We ran LDA on cubic thallium vanadium selenide Tl₃VSe₄ (I4̄3m, no. 217) ((001) in-plane biaxial strain of -1.5%) and found that its theoretical smallest direct gap is 1.385 eV.